First-principles data

monoclinic In4B2AsP5 (space group Cm) by PBE+D4 (remark: doubtful: it includes the strain energy of another functional's geometry) -> mixing energy relative to In2BAs3 and In2BP3 in the Imm2 structure -16.05 meV per atom